DFT results

crystal	case	method	remark	mean O 1s ΔBE (initial state, same atoms, defective minus defect-free) [eV]
amorphous InGaZnO4	13 O atoms (those within 4 Å of the defect) at an O vacancy (charge 0; the missing O was bonded to 3 In and 1 Ga; nearest metals In at 1.9 Å, In at 2.0 Å, In at 2.5 Å, Ga at 2.5 Å and Ga at 2.9 Å)	r²SCAN	not checked against measurements; a learned potential made the glass	-0.05